Task: estimate the HSE06 result for C16H20S2Si2 (space group P21/c).
Answer: calculated energy band gap 3.0 eV

Q: What does r2SCAN give for Zr5GaBi3 (space group P63/mcm) (remark: metallic, and in good metals electrons carry most of the heat)?
A: The B/G is 1.70, the compressional wave velocity is 4.50 km/s, the transverse elastic wave velocity vt is 2.59 km/s, the vm is 2.87 km/s, the ΘD is 304 K and the minimum lattice thermal conductivity κ_min is 0.68 W/(m·K).

Task: estimate the r2SCAN result for YCo4 (space group #139).
Answer: total magnetic moment per atom 1.3 μ_B/atom

Q: What does r2SCAN give for AgSbSe2 (space group #141)?
A: The average net Bader charge per Ag atom is 0.40 e, the average net Bader charge per Sb atom is 0.96 e and the average net Bader charge per Se atom is -0.68 e.

Task: estimate the r2SCAN result for creedite (Ca3Al2(SO4)(OH)2F8·2H2O).
Answer: average net Bader charge per Ca atom 1.70 e, average net Bader charge per Al atom 2.63 e, average net Bader charge per H atom 0.64 e, average net Bader charge per S atom 4.07 e, average net Bader charge per O atom -1.41 e and average net Bader charge per F atom -0.87 e

Task: estimate the r²SCAN+rVV10 shifted to the HSE06 gap result for Rb2MgPo2 (space group Ibam).
Answer: long-wavelength refractive index 2.20, electronic part of the relative permittivity (εel) 4.84, refractive index at 589 nm 2.41, long-wavelength birefringence 0.053, optical birefringence at 589 nm 0.071 and E_onset (direct absorption, α = 1/μm) 2.42 eV

Task: estimate the r2SCAN result for Sc3Pd4Sn4 (space group #71).
Answer: average volume per atom 20 Å3/atom

Task: estimate the HSE06 result for C7H11NO3S (space group Cc).
Answer: calculated Eg (direct) 6.88 eV and calculated Eg^SOC 6.78 eV

Task: estimate the r2SCAN result for Bi2(SeO3)2(SeO4) (space group C2/c).
Answer: average Bader volume per Bi atom 18.1 Å³, average Bader volume per Se atom 13.0 Å³ and average Bader volume per O atom 15.0 Å³

Q: What does r²SCAN+rVV10 shifted to the HSE06 gap give for C8H12CdN6O4S2 (space group #14)?
A: The RI at 589 nm (along b) is 1.65, the refractive index at 589 nm nearly normal to the ab plane is 1.87 and the principal refractive index at 589 nm (4° from a) is 1.98.

Q: What does r2SCAN give for Ca5Ni9P7 (space group #174)?
A: The average net Bader charge per Ca atom is 1.38 e, the average net Bader charge per Ni atom is -0.01 e and the average net Bader charge per P atom is -0.97 e.

Task: estimate the r2SCAN result for Ta2MoZn (space group #123).
Answer: absorptive part of the interband relative permittivity at 0.5 eV 45, absorptive part of the interband relative permittivity at 0.75 eV 37, absorptive part of the interband relative permittivity at 1 eV 38, absorptive part of the interband relative permittivity at 1.25 eV 35, absorptive part of the interband relative permittivity at 1.5 eV 34 and absorptive part of the interband relative permittivity at 2 eV 29

Q: What does r2SCAN give for CuP4 (space group #14)?
A: The density of electronic states at εF is 0.31 per eV per atom.

Task: estimate the r²SCAN shifted to the HSE06 gap result for dolomite-type BaTi(BO3)2 (space group R-3).
Answer: long-wavelength refractive index 1.89, electronic part of the relative permittivity (εel) 3.57, refractive index at 589 nm 1.93, long-wavelength birefringence 0.121, optical birefringence at 589 nm 0.133 and Abbe number 28

Q: What does r²SCAN+rVV10 give for Cs3Pu3SnS8 (space group #166)?
A: The local magnetic moment on Pu is 4.63 μB and the local magnetic moment on Sn is 0.03 μB.

Q: What does HSE06 give for RaBe3O4 (space group #190)?
A: The calculated Eg (direct) is 5.59 eV, the calculated Eg^SOC is 5.08 eV and the calculated direct band gap with SOC is 5.45 eV.